At the r²SCAN level, the Mn-Mn pair (Mn on Ru's site) in Ru (space group P63/mmc) (96-site supercell, 5.05 Å apart, on lattice sites 5.06 Å apart, sharing 1 host neighbour, antiparallel moments) (remark: the functionals find different magnetic states; this functional magnetizes the host in some of these cells, perhaps spuriously) shows a magnetic moment of Mn of 3.23 μB.